First-principles data

At the GGA-PBE level, the (0 1 0) HfSnO4 surface in #30 (t_film = 7.3 Å) shows an E_vac − E_VBM of 7.63 eV.
At the GGA-PBEsol level, a neutral Si vacancy in NbSiP in P4/nmm (24-atom cell) shows an avg. 1NN radial relaxation around the defect (+ outward, − inward) of -0.040 Å and a largest displacement magnitude among host-lattice atoms of 0.114 Å.
At the MS2 level, SnSiGe2 in #42 shows a V/N of 19.7 Å³ per atom.
According to LAK, Ge substituting for Si (6-fold site) in NbReSi in P31m (1 in 9) (remark: doubtful: it includes the strain energy of another functional's geometry) has a ΔE_sub of 0.80 eV.